First-principles data

Formula; Space group; Theory; Largest spin magnetic moment in an atom-centered sphere [Bohr magnetons]
TcTl₂ClF₅; No. 107; r²SCAN; 1.68